Formula; Space group; Method; Result
orthorhombic CdGa2SiN4; Pmn21; HSEsol; "computed smallest direct band-gap energy Eg,dir 3.63 eV; computed fundamental gap including spin–orbit effects 3.32 eV; D_calc 6.15 g cm⁻³; formation energy ΔEcp relative to the most competing phases 42 meV/atom"
tetragonal NaIn7As6Te2; P-4m2; r2SCAN meta-GGA; net magnetization 0.00 μ_B/atom